Compound & Symmetry & Case & Method & Remark & Result & lab value \\
\hline
Ag$_3$RbTe$_2$ & P$\bar{3}$m1 & neutral $\mathrm{V_{Ag}}$, supercell size: 36 atoms & HSE & - & calculated widest DOS gap near the Fermi level E$_F$ 1.384 eV; calculated electronic gap between occupied and empty levels 1.384 eV; total magnetization of the cell 1 Bohr magnetons; maximum local spin moment 0.280 Bohr magnetons & - \\
HfN$_4$Ti$_4$ & I4/m & $\mathrm{Bi_{Ti}}$, 1/16 substitution & r²SCAN & - & N(E) within ~0.4 eV of E$_F$ 0.453 states/eV per atom & - \\
Cd8S7Se & Pmm2 & neutral Cd interstitial, 32-atom cell, from the pure elements & MACE-MPA-0 (machine-learned potential) & - & formation energy 1.99 eV & - \\
Ba$_5$Sr$_2$ & - & thin (11$\bar{2}$0)-oriented layer, ~10 Å thick ({110} of the parent cubic lattice) & vdW-DF3-opt2 & - & calculated band-gap energy 0.00 eV & - \\
Sn$_2$Zn & Fm$\bar{3}$m & $\mathrm{Hg_{Zn}}$, 1/8 substitution & DFT-LDA & doubtful & N(E) within ~0.4 eV of E$_F$ 0.334 states/eV per atom & - \\
GaTeY$_2$ & C2/c & $\mathrm{Al_{Ga}}$, 1/10 substitution & r²SCAN & - & lattice parameter a 4.371 Å; b 23.31 Å; c lattice constant 4.176 Å; mean distance between the dopant and its 9 nearest neighbours 3.023 Å; ΔV$_{atom}$/V$_{atom}$ 0.266 % & - \\
Au$_3$Ca$_8$Pd$_3$Zn$_2$ & Fmm2 & - & OFR2 & - & N(E) within ~0.4 eV of E$_F$ 0.491 states/eV per atom & - \\
Ni$_2$W & P6/mmm & - & GGA-PBEsol & - & N(E) within ~0.4 eV of E$_F$ 1.027 states/eV per atom & - \\
V2GaC & P63/mmc & Ag substituting for Ga, 1 in 8 & r²SCAN & - & substitution energy E$_{sub}$ 1.34 eV & - \\
KTaO3 & Pm-3m & Co substituting for Ta, 1 in 8 & HSE & doubtful: the moment doesn't fit the electron count, so bands are partly filled on this k-mesh & calculated widest DOS gap near the Fermi level E$_F$ 0.531 eV; calculated electronic gap between occupied and empty levels 0.000 eV; total magnetization of the cell 3.5 Bohr magnetons; maximum local spin moment 2.267 Bohr magnetons & undoped KTaO3 (perovskite, Pm-3m): band gap 3.5 eV \\
Pd$_2$PtZn$_3$Zr$_3$(10$\bar{1}$0) slab & P$\bar{6}$2m & 12.3 Å thick layer & GGA-PBEsol & - & calculated band-gap energy 0.00 eV & - \\
MgNiPd$_3$Pt$_4$ & Fmm2 & - & GGA-PBEsol & - & incompressibility 210 GPa & - \\
Ag$_3$BaY$_2$ & - & thin (110)-oriented layer, around 8 Å in thickness, indices relative to the ordered structure's axes & GGA-PBEsol & - & lattice parameter a 5.238 Å; b 11.16 Å; average nearest-neighbor distance ⟨d$_{NN}$⟩ 3.034 Å; out-of-plane distance between the outermost atoms 6.022 Å & - \\
TlMnAsI6 & P312 & neutral As interstitial, 27-atom cell, from the pure elements & GGA-PBEsol & - & formation energy 0.87 eV & - \\
MgV2ZrO6 & R3 & Ti substituting for V (site 1 of 2), 1 in 8 & HSE & doubtful & calculated widest DOS gap near the Fermi level E$_F$ 1.490 eV & - \\
Al$_2$CoSi$_2$(0 1 0) slab & C2/m & 7.3 Å thick layer & GGA-PBEsol & - & work function 4.75 eV & - \\